Computed values

LAK ΔSCF on r2SCAN geometries predicts that a Ga atom (neighbours O at 1.86, 1.88, 2.04 and 2.16 Å; H at 1.64 Å; nearest metal Ga at 3.08 Å; 1.64 Å from the defect) at an O vacancy holding two H (charge +2; as one H on metal and a hydroxyl; the missing O was bonded to 3 Ga; nearest metals Ga at 1.8 Å, Ga at 1.8 Å, Ga at 2.6 Å, Ga at 3.1 Å and Ga at 3.5 Å) in glassy Ga$_{2}$O$_{3}$ (remark: not checked against measurements; a learned potential made the glass; without the cell's charged background, about 0.2 eV higher per unit of positive charge) has a core-level Ga 2p binding-energy shift (relative to its element's mean in the defect-free film) of 0.65 eV.

LAK ΔSCF on r2SCAN geometries gives a Ga atom (with a share of the trapped electrons; neighbours O at 1.92, 1.92 and 1.96 Å; nearest metal Zn at 2.51 Å; 1.74 Å from the defect) at an O vacancy (charge 0; the missing O was bonded to 1 In, 2 Ga and 1 Zn; nearest metals Zn at 1.5 Å, Ga at 1.7 Å, Ga at 2.3 Å, In at 2.4 Å and Ga at 3.7 Å) in underdense amorphous InGaZnO$_{4}$ of density 5.53 g/cm³ (remark: not checked against measurements; a learned potential made the glass) a core-level Ga 2p binding-energy shift (relative to its element's mean in the defect-free film) of -0.24 eV.

r2SCAN ΔSCF gives a Ga atom (with a share of the trapped electrons; neighbours O at 1.92, 1.93 and 1.99 Å; nearest metal Zn at 2.52 Å; 1.44 Å from the defect) at an O vacancy (charge 0; the missing O was bonded to 1 In, 1 Ga and 1 Zn; nearest metals Ga at 1.4 Å, Zn at 1.6 Å, In at 2.4 Å, Ga at 3.1 Å and In at 3.4 Å) in a-InGaZnO (In:Ga:Zn = 1:3:2) (remark: not checked against measurements; a learned potential made the glass) a core-level Ga 2p binding-energy shift (relative to its element's mean in the defect-free film) of -0.19 eV.